Simulation summary

Within DFT-r2SCAN, In2GaAlP3Bi in No. 8 is found to have a volumetric mass density of 5.096 g cm⁻³, a mean distance to the closest neighbouring atom of 2.487 Å, a unit-cell parameter a of 8.368 Å, a b-axis length of 8.263 Å, a c-axis length of 5.921 Å and a lattice parameter β (conventional cell) of 90.08 degrees.